Computed values

| crystal | symmetry | case | theory | remark | result |
|---|---|---|---|---|---|
| cubic BP | - | Mo on the B site (Mo_B), dopant-favourable growth limit, (Δμ_Mo, Δμ_B) = (-0.75, -0.3) eV with respect to the elements | r2SCAN with HSE06 band edges | not converged with the cell's size; not checked against measurements | defect formation energy at the valence band maximum (q = +2) 5.13 eV; defect formation energy at the valence band maximum (q = +1) 4.61 eV; defect formation energy at the valence band maximum (q = 0) 5.46 eV; defect formation energy at the valence band maximum (q = -1) 6.90 eV; energy of defect formation with the Fermi level at the gap centre 5.46 eV |
| 3C-SiC | No. 216 | Sb on the C site (Sb_C), dopant-favourable growth limit, (Δμ_Sb, Δμ_C) = (0, -0.59) eV with respect to the elements | r2SCAN with HSE06 band edges | not converged with the cell's size; not checked against measurements | defect formation energy at the valence band maximum (q = +1) 4.81 eV; energy of defect formation with the Fermi level at the gap centre 5.92 eV |
| c-BN | - | W on the B site (W_B), dopant-favourable growth limit, (Δμ_W, Δμ_B) = (0, -1.6) eV with respect to the elements | r2SCAN with HSE06 band edges | not converged with the cell's size; the defect may not keep this charge in a larger cell; not checked against measurements | defect formation energy at the valence band maximum (q = -2) 23.83 eV |
| rutile SnO2 | No. 136 | Nb on the Sn site (Nb_Sn), dopant-favourable growth limit, (Δμ_Nb, Δμ_Sn) = (-3.22, 0) eV with respect to the elements | r2SCAN with HSE06 band edges | not checked against measurements | defect formation energy at the valence band maximum (q = +1) -2.66 eV; energy of defect formation with the Fermi level at the gap centre -1.23 eV |
| zinc-blende ZnSe | F-43m | interstitial B, in the growth that favours it most, with chemical potentials relative to the elements of 0 eV for B | r2SCAN with HSE06 band edges | a lower state may be missing; not checked against measurements | defect formation energy at the valence band maximum (q = +2) 2.60 eV; defect formation energy at the valence band maximum (q = +1) 2.85 eV; defect formation energy at the valence band maximum (q = 0) 4.53 eV; defect formation energy at the valence band maximum (q = -1) 6.73 eV; energy of defect formation with the Fermi level at the gap centre 4.06 eV |
| 2H-MoSe2 | - | interstitial Zn atom (Zn_i), at the chemical-potential limit giving the lowest formation energy, Δμ(Zn) = -0.52 eV (elemental reference) | r2SCAN+rVV10 with HSE06 band edges | a lower state may be missing; not checked against measurements | defect formation energy at the valence band maximum (q = +2) 0.91 eV; defect formation energy at the valence band maximum (q = +1) 1.38 eV; defect formation energy at the valence band maximum (q = 0) 2.15 eV; energy of defect formation with the Fermi level at the gap centre 2.08 eV |
| bixbyite Sc2O3 | - | interstitial As atom (As_i), at the chemical-potential limit giving the lowest formation energy, Δμ(As) = 0 eV (elemental reference) | r2SCAN with HSE06 band edges | a lower state may be missing; the guest may have taken a host atom's site; not checked against measurements | defect formation energy at the valence band maximum (q = -3) 18.07 eV |
| zinc-blende Ge0.5Si0.5 | No. 216 | Ta on the Ge site (Ta_Ge), dopant-favourable growth limit, (Δμ_Ta, Δμ_Ge) = (-1.38, 0) eV with respect to the elements | r2SCAN with HSE06 band edges | not checked against measurements | defect formation energy at the valence band maximum (q = +1) 4.61 eV; defect formation energy at the valence band maximum (q = 0) 4.69 eV; defect formation energy at the valence band maximum (q = -1) 5.24 eV; defect formation energy at the valence band maximum (q = -2) 6.83 eV; energy of defect formation with the Fermi level at the gap centre 4.69 eV |